Simulation summary

The (11-20) face of rhombohedral K<sub>4</sub>PtPd [R-3m] (10.7 Å thick film) was studied in PBEsol, where its mean nearest-neighbour distance equals 3.173 Å, its film thickness measured between the outermost atomic centers equals 8.026 Å and its closest atom–atom distance equals 3.138 Å. Within LDA, the (11-20) face of rhombohedral ordered Cd<sub>0.5</sub>Zn<sub>0.5</sub>Se [R3m] (12.6 Å thick film) is found to have an ionization energy of 5.77 eV.